Pb3O4 in Pbam, P substituting for O (3-fold site), 1 in 16 by MS1 (remark: doubtful: the moment doesn't fit the electron count, so bands are partly filled on this k-mesh) -> net spin magnetisation per cell 0.874 μB, highest spin magnetic moment among all atomic sites 0.187 μB
ferrous tantalate (FeTa₂O₆) in C2/m, #12, (010) facet, film thickness 7.5 Å by r²SCAN+rVV10 -> highest spin magnetic moment among all atomic sites 3.516 μB
YAuAgIn in F-43m, #216, (110) facet, film thickness 9.7 Å by DFT (LDA) -> WF 4.1 eV
Ca4Ag3PdZn2 in C2 by hybrid DFT (HSE06) -> calculated Eg 0.0 eV
Sc₄Au₃Ge in R-3m, #166 by DFT (r2SCAN) -> calculated Eg 0.0 eV
TiCoGe in Pnma, #62, Ge-site Si, 1 out of 8 by hybrid DFT (HSE06) -> mean density of states in a window of roughly ±0.4 eV centred on EF 0.457 states/eV per atom
Ba3Sr3ZrO8 in C2/m by B3PW91 -> ΔH_mix relative to Sr₆ZrO₈ (Fm-3m) and Ba₆ZrO₈ (Fm-3m) 26.73 meV/atom
Y₃Pt₈Cu in P1, #1, neutral Pt vacancy (site 4 of 4), relative to the pure elements, supercell of 36 atoms by hybrid DFT (HSE06) (remark: doubtful: it includes the strain energy of another functional's geometry) -> ΔEf 2.2 eV
Ir₆Zn₅Ge in Cmmm, #65 by DFT-PBEsol -> Debye temperature ΘD from the average sound velocity 348.3 K
Hf₂ZrTiSe₈ in P3m1, #156, neutral Se vacancy (site 4 of 8), relative to the pure elements, supercell of 36 atoms by rev-vdW-DF2 -> ΔEf 3.7 eV
ScInMnSe₃ in Cmcm, #63, (110) facet, film thickness 11.1 Å by hybrid DFT (HSE06) (remark: not the ground state; doubtful) -> calculated Eg 0.7 eV
NiTl₂OsO₆ in Fm-3m, #225, Ni-site In, 1 out of 4 by r²SCAN+rVV10 (remark: not the ground state; doubtful) -> substitution energy E_sub -1.7 eV
Ge₈SiC in Imm2, #44, neutral C vacancy, calculated in a cell of 50 atoms by GFN1-xTB (tight binding) -> mean density of states in a window of roughly ±0.4 eV centred on EF 0.176 states/eV per atom
trilithium niobate (Li₃NbO₄) in I-43m, #217, Li-site Ni, 1 out of 12 by hybrid DFT (HSE06) -> calculated energy gap between occupied and unoccupied states 1.830 eV, net spin magnetisation per cell 1 μB, highest spin magnetic moment among all atomic sites 0.970 μB
TiAl2 in I4/mmm, Hg substituting for Al, 1 in 18 by DFT (r2SCAN) -> mean density of states in a window of roughly ±0.4 eV centred on EF 0.577 states/eV per atom
HfZrCoNi in Amm2, (110) surface, 7.6 Å film by hybrid DFT (HSE06) -> WF 3.9 eV
FePtCu in Imm2, #44, neutral Fe on the Cu site, calculated in a cell of 27 atoms by r²SCAN+rVV10 -> mean density of states in a window of roughly ±0.4 eV centred on EF 0.533 states/eV per atom, spin polarization near the Fermi level -48.38 %, net spin magnetisation per cell 34.5 μB, highest spin magnetic moment among all atomic sites 3.288 μB
Hf₄VN₄ in I4/m, #87, (110) facet, film thickness 14.6 Å by r²SCAN+SOC -> mean density of states in a window of roughly ±0.2 eV centred on EF 0.408 states/eV per atom
Pt₄GaSi in P4/mmm, #123, Ga-site Zn, 1 out of 4 by hybrid DFT (HSE06) -> mean density of states in a window of roughly ±0.4 eV centred on EF 0.162 states/eV per atom
Co₂Pd₃Ni in P3m1, #156, (11-20) facet, film thickness 6.6 Å by hybrid DFT (HSE06) -> net spin moment 1.0 μB per atom
Zr6RhAl2 in P-62m, neutral H interstitial, 27-atom cell, from the pure elements by hybrid DFT (HSE06) (remark: doubtful: it includes the strain energy of another functional's geometry) -> ΔEf -0.9 eV
AgAlSTe in Cc, #9 by vdW-DF-cx -> calculated Eg 1.4 eV
Cs₂Te₃ in Immm, #71, (100) facet, film thickness 8.8 Å by DFT (r2SCAN) -> average nearest-neighbor distance 3.200 angstrom, vertical distance between the film's topmost and bottommost nuclei 7.653 angstrom, separation of the closest pair of atoms 2.771 angstrom
NiAu₂In in I4/mmm, #139, (100) facet, film thickness 8.1 Å by DFT (r2SCAN) (remark: doubtful) -> mean density of states in a window of roughly ±0.2 eV centred on EF 0.535 states/eV per atom
Mo₂Si in I4/mcm, #140, Mo-site Ta, 1 out of 16 by BEEF-vdW -> mean density of states in a window of roughly ±0.4 eV centred on EF 0.758 states/eV per atom
TaTi₅C₄Si₂ in P-3m1, #164, neutral Ti vacancy (site 3 of 3), relative to the pure elements, supercell of 48 atoms by r²SCAN+SOC -> ΔEf 7.8 eV
YIr₂P₂ in P4/nmm, #129 by DFT-PBEsol (remark: without LO-TO splitting) -> highest phonon wavenumber at q = 0 (without LO–TO splitting) 473 cm⁻¹
MgPd₂Ga in P4/mmm, #123, Ga-site Li, 1 out of 8 by PET-MAD-S 1.6 (machine-learned potential) -> substitution energy E_sub 0.1 eV
Zr6CuTe2 in P-62m by optPBE-vdW (remark: doubtful: it includes the strain energy of another functional's geometry) -> ΔEf -0.5 eV atom⁻¹
alpha-PbO2-type tin(IV) oxide in Pbcn, #60, (110) facet, film thickness 11.0 Å by DFT-PBEsol -> specific surface energy 1.3 J/m²
Mo₂As₃ in P-6m2, #187 by DFT (r2SCAN) -> mass per unit volume 7.766 g cm⁻³, average nearest-neighbor distance 2.486 angstrom, mean As–neighbor distance (4 nearest neighbors) 2.511 angstrom
Ba₂TeH₂ in I4/mmm, #139 by DFT-PBEsol -> bulk modulus B 34 GPa